Calculated properties

When the recoil ejection of Br from the surface of H-passivated Si(100)-2×1 (one H on every dimer atom) after H-to-Br exchange at an areal density of 3.4 nm⁻² (1.18 nm² slab at 0 K, outermost Br launched along the outward normal, 1 bond to substrate Si) is calculated with PBEsol on r2SCAN geometries (remark: the same calculation in r2SCAN missed its lab check on differences between elements' cohesive energies), the frozen-atom removal energy (to take neutral Br far away with every atom frozen) is 3.84 eV.

We ran r2SCAN+rVV10 on r2SCAN geometries on the recoil ejection of OH from the surface of α-quartz SiO2(0001) with 9.7 geminal silanols per nm² (kick along the outward normal to the group OH as a whole, which has 1 O-Si bond to the surface and whose O lies 0.01 Å below the highest atom, 1.44 nm² cell at 0 K) (remark: not checked against measurements) and found that its frozen-atom removal energy (to take neutral OH far away with every atom frozen) is 6.45 eV.